With r²SCAN+rVV10, we obtain for a shorted capacitor of tetragonal (P4mm) PbTiO3 (001) between TiN(001) electrodes (17 cation planes thick, ending in TiO2, rock-salt TiN strained to fit the film, abrupt single-domain model, at the interface that the polarization points toward) (remark: not checked against measurements; the electrode is strained by up to 8.1%) an areal density of Ti(film)–Ti(electrode) contacts of 26.6 per nm², a shortest Ti(film)–Ti(electrode) distance of 2.76 Å and a ⟨d⟩ of Ti(film)–Ti(electrode) contacts of 2.76 Å.